Calculated properties

Compound  Symmetry  Case  Functional  CBM effective mass [m0]
rhombohedral strontium tin zirconium oxide (SrSnZr2O6)  R3, No. 146  at 4 GPa  DFT (r2SCAN)  0.78